a-InGaZnO$_4$ at a low density of 5.24 g/cm³, In atom (bonded to 5 O; to 6 O without the defect; 3.37 Å from the defect) at an O vacancy holding one H (charge -1; as H on metal; the missing O was bonded to 2 In and 1 Ga; nearest metals In at 1.6 Å, In at 2.0 Å, In at 2.9 Å, In at 3.5 Å and Ga at 3.5 Å) / LAK on r²SCAN geometries (remark: such values missed their lab check, which had only other elements; a learned potential made the glass; metals trap two of the electrons, and in HSE06 such forms are almost never as stable as charge +1) / ¹¹⁵In C_Q 278 MHz
amorphous In-Zn oxide (In:Zn = 1:1), In atom (neighbours O at 2.00, 2.11, 2.20 and 2.23 Å; H at 1.84 Å; nearest metal Zn at 3.17 Å; 1.84 Å from the defect) at an O vacancy holding two H (charge +2; as one H on metal and a hydroxyl; the missing O was bonded to 4 In; nearest metals In at 1.9 Å, In at 2.2 Å, In at 2.3 Å, In at 2.3 Å and Zn at 3.5 Å) / HSE06 on r²SCAN geometries (remark: such values missed their lab check, which had only other elements; a learned potential made the glass) / ¹¹⁵In C_Q -204 MHz / asymmetry parameter η of the electric field gradient tensor 0.32